At the r²SCAN level, orthorhombic erbium copper silicide Er<sub>3</sub>Cu<sub>4</sub>Si<sub>4</sub> (Immm, No. 71) shows a vibrational free energy F<sub>vib</sub> at T = 50 K of 35 meV atom⁻¹, a vibrational free energy F<sub>vib</sub> at T = 100 K of 32 meV atom⁻¹, a vibrational free energy F<sub>vib</sub> at T = 200 K of 15 meV atom⁻¹, a vibrational free energy F<sub>vib</sub> at T = 298 K of -13 meV atom⁻¹, a vibrational free energy F<sub>vib</sub> at T = 600 K of -139 meV atom⁻¹ and a vibrational free energy F<sub>vib</sub> at T = 1000 K of -366 meV atom⁻¹.
According to r²SCAN+U, monoclinic copper iron vanadium oxide CuFeV<sub>2</sub>O<sub>7</sub> (C2, No. 5) has a vibrational free energy F<sub>vib</sub> at T = 50 K of 68 meV atom⁻¹, a vibrational free energy F<sub>vib</sub> at T = 100 K of 66 meV atom⁻¹, a vibrational free energy F<sub>vib</sub> at T = 200 K of 55 meV atom⁻¹, a vibrational free energy F<sub>vib</sub> at T = 298 K of 37 meV atom⁻¹, a vibrational free energy F<sub>vib</sub> at T = 600 K of -55 meV atom⁻¹ and a vibrational free energy F<sub>vib</sub> at T = 1000 K of -232 meV atom⁻¹.
At the r²SCAN with spin–orbit coupling level, electron carriers in cubic CuCl (copper(I) chloride) (Pa-3, No. 205) (remark: The undoped crystal's own electrons and holes change the coefficient by 10 μV/K or more up to 10¹⁸ per cm³ at 900 K, and the second set's often at heavier doping and lower temperature too. Those values hang on the gap, and on giving electrons and holes the same relaxation time. r2SCAN usually makes a gap too narrow. HSE06 gives these bands a gap of 2.13 eV) shows a S at carrier concentration 1e+18 cm⁻³ and T = 600 K of -421 μV K⁻¹, a S at carrier concentration 1e+19 cm⁻³ and T = 600 K of -230 μV K⁻¹ and a S at carrier concentration 1e+20 cm⁻³ and T = 600 K of -81 μV K⁻¹.
At the HSE06 with spin–orbit coupling level, holes in ThNiSn (F-43m) shows a (S²σ/τ)_max at room temperature of 10 ×10¹⁰ W/(m K² s), a (S²σ/τ)_max at T = 600 K of 34 ×10¹⁰ W/(m K² s) and a (S²σ/τ)_max at T = 900 K of 62 ×10¹⁰ W/(m K² s).
At the r²SCAN level, monoclinic KSnPS<sub>4</sub> (P2<sub>1</sub>/c, No. 14) shows an energy above the hull (EAH) of 0.0 meV atom⁻¹, a cohesive energy E<sub>c</sub> of 3.50 eV atom⁻¹, a ρ<sub>calc</sub> of 2.80 g/cm3 and a formation enthalpy with spin-orbit coupling of -0.735 eV atom⁻¹. When KSnPS4 (phase not stated) is measured, the density is 3.011 g/cm³ (single crystal, 100 K, calculated from X-ray cell).
At the r²SCAN level, cubic BeTe (beryllium telluride) (F-43m, No. 216) shows a thermal expansion contribution to the band gap temperature coefficient at room temperature of 0.05 meV/K, a thermal-expansion term of the zero-point band-gap renormalisation of 19 meV and a band gap shift at room temperature due to zero-point and thermal lattice expansion of 26 meV.
At the r²SCAN level, YBO2Te (Cmc21) (remark: signs depend on the cell's orientation) shows a second-order NLO tensor element d<sub>31</sub> of 1.71 pm/V, a second-order NLO tensor element d<sub>32</sub> of 0.94 pm/V and a second-order NLO tensor element d<sub>33</sub> of -0.87 pm/V.
According to r²SCAN, kieserite-type MgSeO<sub>4</sub>·H<sub>2</sub>O has a cell volume per atom of 10.7 Å3/atom.